Q: What does r2SCAN molecular dynamics give for the recoil ejection of Ru from the surface of bare Ru(10-10) slab (outermost Ru with 8 Ru–Ru bonds to the surface, kicked 25° from the outward normal at a random open azimuth, 0.92 nm² cell, 0 K) (remark: not checked against measurements; r2SCAN probably overstates the slab's magnetism)?
A: The outward kinetic energy left to the Ru once it has escaped (estimated after a recoil of 11.24 eV) is 0.44 eV and the outward kinetic energy left to the Ru once it has escaped (estimated after a recoil of 12.2 eV) is 1.44 eV.